Compound & Space group & Functional & R(450 nm) [%] & R(550 nm) [%] & R(633 nm) [%] & R(650 nm) [%] \\
\hline
BaAu9Sb2 & R-3m & DFT (r2SCAN) & 55 & 56 & 62 & 63 \\
Sr2CuGeSi2 & Fmmm & DFT (r2SCAN) & 45 & 42 & 39 & 39 \\